formula & symmetry & method & result \\
\hline
RhAu$_{7}$ & Fm$\bar{3}$m & r2SCAN & electronic density of states N(E$_{F}$) with SO coupling 0.62 per eV per atom \\
Lu(IO$_{3}$)F$_{2}$ & C2 & r2SCAN & average electron effective mass 2.20 m_0 \\
Rb$_{3}$KCr$_{2}$Cl$_{9}$ & P$\bar{3}$m1 & r²SCAN+U+rVV10 & electron mass m* in the basal (ab) plane 1.4 m_0; electron effective mass along the c axis 2.6 m_0 \\
Ni$_{2}$IrInB & P4/mmm & r2SCAN & interband ε$_{2}$ at 0.5 eV 20; interband ε$_{2}$ at 0.75 eV 26; interband ε$_{2}$ at 1 eV 26; interband ε$_{2}$ at 1.25 eV 26; interband ε$_{2}$ at 1.5 eV 23; interband ε$_{2}$ at 2 eV 18 \\
Fe5GeB2 & I4/mcm & r2SCAN & ħω_p 3.61 eV; rms electron group velocity at E$_{F}$ 3.37 ×10⁵ m/s; product of resistivity and mean free path 15.2 ×10⁻¹⁶ Ω m²; ħω_p,min 3.55 eV; maximum plasma energy ħω_p 3.64 eV; ρ$_{0λ}$ along the best axis 14.0 ×10⁻¹⁶ Ω m² \\
CaMg6Al & Amm2 & r2SCAN & volume-normalized absorption cross section of a small nanosphere in water (400–700 nm) 11 μm²/μm³; volume-normalized absorption cross section of a small nanosphere in water (700–1350 nm) 1.7 μm²/μm³ \\
Rh$_{2}$PdGa$_{2}$ & P4/mbm & r2SCAN & E$_{form}$ -0.6 eV/atom \\
C$_{6}$H$_{5}$AlO$_{6}$P$_{2}$ & P2$_{1}$/c & r²SCAN+rVV10 & average QTAIM charge of Al 2.61 e; average QTAIM charge of H 0.20 e; average QTAIM charge of C -0.25 e; average QTAIM charge of P 3.72 e; average QTAIM charge of O -1.59 e \\
K$_{6}$V$_{3}$Cl$_{14}$ & P3 & r²SCAN+U+rVV10 & average QTAIM atomic volume of K 20.5 Å^3; average QTAIM atomic volume of V 11.3 Å^3; average QTAIM atomic volume of Cl 33.6 Å^3 \\
BaCuAg & P-6m2 & r2SCAN & bulk modulus 40 GPa \\
Ti$_{4}$InC$_{2}$S & P$\bar{6}$m2 & r2SCAN & worst-axis ρ$_{0λ}$ 53.9 ×10⁻¹⁶ Ω m² \\
GaVF$_{4}$ & C2/c & r²SCAN+U & average QTAIM charge of Ga 0.92 e; average QTAIM charge of V 2.13 e; average QTAIM charge of F -0.76 e \\